With r2SCAN, we obtain for the (0001) surface plane of SrHf(BO3)2 in R-3, #148 a surface energy of 0.89 J/m².